r2SCAN meta-GGA run on V_O + F near the interface of a-SiO₂ on a-InGaZnO₄, 2.2 Å deep in a-InGaZnO₄, measured from interface 2 (remark: one site in one model; not checked against measurements) finished: Eb(F) at constant q = +1 (vs. free F atom, Eb > 0 means bound) = 5.73 eV
HISS run on V_O + F near the interface of a-HfO₂ on a-In₃GaZn₂O₈, 0.5 Å deep in a-In₃GaZn₂O₈, measured from interface 1 (remark: one site in one model; a lower structure may be missing; not checked against measurements) finished: Eb(F) at EF = EV of a-In₃GaZn₂O₈ (vs. free F atom, Eb > 0 means bound) = 3.47 eV, F binding energy with EF at midgap of a-In₃GaZn₂O₈ (free-atom reference, positive = bound) = 5.07 eV